DFT results

* columbite MnNb2O6: r2SCAN+U mean electron mass 13.00 m_e
* SrBe2Si2O7 in Pmn21, #31: r2SCAN mean electron mass 0.47 m_e
* Ba6Mo3O14 in P3: r2SCAN+U mean electron mass 7.10 m_e
* Cd2VO3(PO4) in Cm: r2SCAN mean electron mass 6.80 m_e
* Gd3AuO6 in P-1, #2: r2SCAN mean electron mass 2.20 m_e
* CsPu2Cl7 in Cmmm, #65: r2SCAN+rVV10 mean electron mass 7.30 m_e
* Ca2GeI6 in P-31m, #162: r2SCAN+rVV10 mean electron mass 0.98 m_e
* TlYP2S6 in P21, #4: r2SCAN mean electron mass 1.50 m_e
* C12H10N2S6 in P-1, #2: r2SCAN+rVV10 mean electron mass 11.00 m_e
* Ca2NiF6 in P42/mnm, #136: r2SCAN+U mean electron mass 43.00 m_e
* SrCuScTe2S in Cmcm: r2SCAN mean electron mass 0.52 m_e
* EuSi6ON8 in Imm2, #44: r2SCAN mean electron mass 0.47 m_e
* TlSr2SbO6 in P21/c, #14: r2SCAN mean electron mass 0.49 m_e
* Rb2PaTaO6 in P4mm: r2SCAN mean electron mass 25.00 m_e
* MnIn2PuO8 in Cmmm, #65: r2SCAN mean electron mass 1.90 m_e
* AgFe(CO3)2 in R-3: r2SCAN+U mean electron mass 10.00 m_e
* C17H12Cl2FeO in P-1, #2: r2SCAN+rVV10 mean electron mass 26.00 m_e
* Al2GeO4 in Ama2: r2SCAN mean electron mass 1.00 m_e
* C30H38N6O2 in P-1, #2: r2SCAN+rVV10 mean electron mass 2.20 m_e
* CsAg2SbCl6 in R3, #146: r2SCAN+rVV10 mean electron mass 1.90 m_e
* LiAlCr4Te8 in F-43m: r2SCAN+rVV10 mean electron mass 0.50 m_e
* C4H6N2O4 in P-1, #2: r2SCAN+rVV10 mean electron mass 5.50 m_e
* Na2MgUSe4 in P2/m, #10: r2SCAN+rVV10 mean electron mass 3.40 m_e
* Li3Sc2NpS6 in C2/m, #12: r2SCAN mean electron mass 0.66 m_e